DFT results

Task: estimate the r2SCAN on r2SCAN+rVV10 geometries result for a surface Y atom (bonded to 5 O, and to F and O of the adsorbate; 1.6 Å below the adsorbate-free surface's top heavy atom) beside the adsorbed product of the step OH* + CF3COOH → O2CCF3* + H2O on hydroxylated (111)-oriented slab of bixbyite Y2O3 with 3.1 bridged OH groups per nm² (adsorption density 0.52 nm⁻²) (remark: the product may have lower forms).
Answer: ground-state QTAIM charge of Y 2.20 e and Y Bader charge (core-hole state, incl. hole charge) 2.51 e